An O atom (bonded to 1 In and 3 Zn at 1.96 to 2.28 Å) in amorphous In-Zn oxide (In:Zn = 1:2) (defect-free, quenched sample 6) was studied in LAK on r2SCAN geometries (remark: such values missed their lab check; a learned potential made the glass), where its C_Q(¹⁷O) equals -1.13 MHz.
An O atom (bonded to 3 Ga; 2.82 Å from the defect) at interstitial H (charge -1; as a hydroxyl; nearest metals Ga at 2.3 Å, Ga at 2.5 Å, Ga at 2.6 Å, Zn at 2.7 Å and Ga at 2.9 Å) in amorphous Ga-Zn-O with Ga:Zn = 5:1 was studied in r²SCAN (remark: such values missed their lab check; a learned potential made the glass; metals trap two of the electrons), where its C_Q(¹⁷O) equals 4.63 MHz and its asymmetry parameter η of the electric field gradient tensor equals 0.28.
A Re atom occupying a Ga lattice site in monoclinic gallium oxide (charge +4, on the Ga site with 4 O at 1.84 to 1.87 Å, atom: Ga with 6 O at 1.90 to 2.33 Å, 3.7 Å from the defect) was studied in PBEsol ΔSCF on r2SCAN geometries (remark: such values missed their lab check, which had only other elements), where its Ga 2p BE shift referenced to the same crystallographic site in the pristine host equals 1.40 eV and its Ga 2p core-level shift with respect to the site-averaged pristine bulk value equals 1.34 eV.
the gas-phase ion-pair formation e⁻ + VH(NHMe)3 → VH(NHMe)2⁻ + NHMe⁺ (rearranged) + e⁻ was studied in r2SCAN-D4//ωB97X-D3(BJ) (remark: not checked against measurements), where its thermodynamic energy threshold E_thr at 0 K equals 8.87 eV.
V on W's site in WSi2 (space group I4/mmm) was studied in PBEsol on r2SCAN geometries (remark: not checked against measurements; may not be converged with the cell's size), where its heat of solution of vanadium (references: bulk V and bulk W) equals -0.45 eV.
An ordered monolayer of the thiol C4H10S (R-SH → RS* + ½ H2, R = butyl) on adsorbate-free θ-phase TaN(0001) with Ta as the top layer (molecular coverage 4.48 nm⁻², 1 per periodic cell) was studied in rev-vdW-DF2 (remark: this kind of calculation missed its lab check), where its coating thickness t (highest atom of the surface before coating to highest atom of the monolayer, H ignored) equals 5.7 Å.
Within r²SCAN, a Nb atom occupying an In lattice site in InAl3P4 (space group P-43m) (alloy with an ordered atomic arrangement) is found to have a d_NN(Nb–P) at q = +2 of 2.43 Å, a niobium displacement from the lattice site in the +2 charge state of 0.02 Å, a d_NN(Nb–P) at q = +1 of 2.46 Å, a niobium displacement from the lattice site in the +1 charge state of 0.01 Å, a d_NN(Nb–P) at q = 0 of 2.48 Å and a niobium displacement from the lattice site in the 0 charge state of 0.01 Å.
Within HISS, a vacant O site near the amorphous HfO2/monolayer WS2 interface (at a depth of 4.3 Å in amorphous HfO2 from interface 2, 4-fold coordinated by Hf) (remark: one site in one model; one charge is only metastable; the same calculation in HSE06 missed its lab check) is found to have a CTL (+1/0) referenced to the VBM of single-layer WS2 of 2.80 eV.